First-principles data

At the DFT-PBEsol level, Ba₂WInO₆ (Fm3̄m) (remark: without LO-TO splitting) shows a highest zone-center phonon of 799 cm⁻¹.